Calculated properties

| Compound | Symmetry | Functional | V/N [A^3/atom] |
|---|---|---|---|
| Si3Ge2C | Cmc2_1, #36 | HSE06 | 16.7 |
| V4Co3Os | Im-3m | r2SCAN | 12.5 |